Calculated properties

At the WC level, CdIn2SiO6 (R3) shows a formation energy from the elements of -1.83 eV atom⁻¹.

According to GGA-PBEsol, MgH4O2BrCl (Cm) has a formation energy from the elements of -1.37 eV atom⁻¹.